DFT results

Within SevenNet-l3i5 (machine-learned potential), Cd substituting for In in WPt6In (P4/mmm) (1 in 4) is found to have a substitution energy E_sub of 0.5 eV.
Within DFT (PBEsol), Mg substituting for In in AuCu4In (F-43m) (1 in 4) is found to have a substitution energy E_sub of -0.7 eV.
Ce substituting for La in CaLa2Cu3 (P4/mmm) (1 in 8) was studied in rMS-RPBEl (remark: doubtful: it includes the strain energy of another functional's geometry), where its substitution energy E_sub equals 0.3 eV.
Within r²SCAN+SOC, Zr substituting for Nb (site 3 of 5) in Nb14VSn (P4/mmm) (1 in 28) is found to have a substitution energy E_sub of 0.3 eV.
Within rev-vdW-DF2, the P_S defect (site 2 of 2) in Pt2S2Te4Zr (P3m1) (1 in 8) is found to have a substitution energy E_sub of 0.1 eV.
The Cd_Ca defect in antiperovskite Ca3NTl (1 in 24) was studied in PET-MAD-S 1.6 (machine-learned potential), where its substitution energy E_sub equals 1.2 eV.
Zn substituting for Si in Ba2PtSi (Amm2) (1 in 8) was studied in DFT (r2SCAN), where its substitution energy E_sub equals 1.0 eV.
Within mBEEF, Ir substituting for Rh in RhPt3 (I4/mmm) (1 in 8) (remark: doubtful: it includes the strain energy of another functional's geometry) is found to have a substitution energy E_sub of 0.4 eV.
Within r²SCAN+SOC, the Au_Pt defect in In3PtY4 (P4/mmm) (1 in 4) (remark: doubtful: it includes the strain energy of another functional's geometry) is found to have a substitution energy E_sub of 0.5 eV.
Within r²SCAN+rVV10, the S_O defect (site 5 of 5) in Li4O5Te (P-1) (1 in 20) is found to have a substitution energy E_sub of 3.5 eV.
Within hybrid DFT (HSE06), the Fe_Ni defect (site 1 of 2) in trilayer nickelate La438 (1 in 6) (remark: doubtful: it includes the strain energy of another functional's geometry) is found to have a substitution energy E_sub of -3.9 eV.
Within DFT (r2SCAN), the Mg_Ti defect in La3Sb5Ti (P6_3/mcm) (1 in 4) is found to have a substitution energy E_sub of 0.9 eV.
The Ga_Cd defect (3-fold site) in Cd4KP3 (R-3m) (1 in 16) was studied in r²SCAN+D4 (remark: doubtful), where its substitution energy E_sub equals 0.5 eV.
Ta substituting for Ga in chalcopyrite CuGaS2 (I-42d) (1 in 8) was studied in DFT-LDA (remark: doubtful: it includes the strain energy of another functional's geometry), where its substitution energy E_sub equals 1.7 eV.
S substituting for O (1-fold site) in Sn3PO4F3 (P1) (1 in 12) was studied in DFT-LDA (remark: doubtful: it includes the strain energy of another functional's geometry), where its substitution energy E_sub equals 3.5 eV.
Within rev-vdW-DF2, the Ta_Sn defect in Ba3O7Sn2 (I4/mmm) (1 in 4) (remark: doubtful: it includes the strain energy of another functional's geometry) is found to have a substitution energy E_sub of -3.4 eV.
Se substituting for O (site 8 of 8) in SiO2 (P1) (1 in 40) was studied in MACE-MPA-0 (machine-learned potential), where its substitution energy E_sub equals 4.7 eV.
Within MS0, the Co_Ir defect (site 1 of 2) in Ir2Si (Pnma) (1 in 16) (remark: doubtful: it includes the strain energy of another functional's geometry) is found to have a substitution energy E_sub of 0.0 eV.
Within DFT (r2SCAN), Cd substituting for Si (site 2 of 2) in alpha-Si3N4 (P31c) (1 in 12) is found to have a substitution energy E_sub of 8.6 eV.
Within MACE-MPA-0 (machine-learned potential), Zn substituting for Ni in PdNi2S4 (I41/amd) (1 in 8) is found to have a substitution energy E_sub of 0.5 eV.
Within PET-OMat-S (machine-learned potential), the Hf_Zr defect in GaNiZr (P-62m) (1 in 9) is found to have a substitution energy E_sub of 0.1 eV.
Within hybrid DFT (HSE06), the Sn_In defect (4-fold site) in Ba2GaIn3Mg4 (C222) (1 in 9) is found to have a substitution energy E_sub of -0.4 eV.
The Ir_Y defect in C3N6Y2 (P-1) (1 in 6) was studied in DFT (r2SCAN), where its substitution energy E_sub equals 9.0 eV.
Within SevenNet-l3i5 (machine-learned potential), the Sb_Si defect (site 2 of 2) in C2HfSi (P6_3mc) (1 in 12) is found to have a substitution energy E_sub of 1.6 eV.